Compound & Case & Functional & Remark & Binding energy E_b of the carbon 1s level with respect to the vacuum level of the surface without adsorbates (calibrated to one measured line) [eV] \\
\hline
amorphous Al2O3 with 7.2 OH per nm² & C atom (in C12H31MoN4; bonded to 3 H and N; C-N 1.46 Å; one of 3 alike) of reacted Mo(NtBu)2(NMe2)2 (turned into C12H31MoN4 (with H from the slab, on O)), coverage 0.45 per nm² & r2SCAN ΔSCF on r2SCAN+rVV10 geometries & its lab check passed, but had no case like this; one small patch, and a learned potential made the glass; the surface is metastable, as it has a lower form; other products may be lower & 290.60 \\
hydroxylated anatase TiO2(001), with 4.7 terminal OH per nm² & C atom (in C5H9N2, which has no bond to the surface; bonded to 3 H and N; one of 2 alike) of reacted 1,3-dimethylimidazol-2-ylidene (turned into C5H9N2 (with H from the slab, with no bond to the surface)), coverage 0.78 per nm² & r2SCAN ΔSCF on r2SCAN+rVV10 geometries & the real surface's full reconstruction is left out; other products may be lower & 292.46 \\